Simulation summary

HSE06 run on polar orthorhombic HfO2 in Pca21, orthorhombic, vacant oxygen site, charge +1, spin 1/2, on the O site with 3 Hf at a mean 2.10 Å, about C1 symmetry, nucleus: Hf with 6 O at 2.10 to 2.20 Å, with the most spin (remark: hardly checked against measurements for such a metal; the electron may be partly the host's own; the orbital term is left out, and may be large; the isotropic part lacks core polarization) finished: isotropic ¹⁷⁷Hf hyperfine coupling a = 195 MHz, axial ¹⁷⁷Hf hyperfine coupling b (A∥ = a + 2b) = 13.6 MHz